DFT results

Crystal; Case; Theory; Remark; log10 of the vapor pressure in Pa at 0 °C; log10 of the vapor pressure in Pa at 25 °C; log10 of the vapor pressure in Pa at 50 °C; log10 of the vapor pressure in Pa at 100 °C; Subl. temp. (VP = 1 mmHg) [K]
solid-phase Os₃(CO)₁₀H₂; molecular crystal, space group P-1, 2 formula units per primitive cell; rev-vdW-DF2; "this method missed its lab check on differences between like compounds; melting and decomposition are ignored; this method overstates metal-organics' vapor pressures, on average over tenfold; this functional's sublimation energies depend on the pseudopotentials"; -1.0; 0.6; 2.0; 4.1; 327